Task: estimate the MACE-MPA-0 (machine-learned potential) result for Ge2 La1 Sc1 [Amm2, no. 38] (remark: without LO-TO splitting).
Answer: maximum zone-center phonon frequency (no LO-TO splitting) 187 1/cm

Task: estimate the PET-MAD-S 1.6 (machine-learned potential) result for Ge2 Mo3 Si1 Ti3 [P-62m, no. 189] (+2% strain along the [0001] axis, no transverse cell relaxation) (remark: without LO-TO splitting).
Answer: maximum zone-center phonon frequency (no LO-TO splitting) 424 1/cm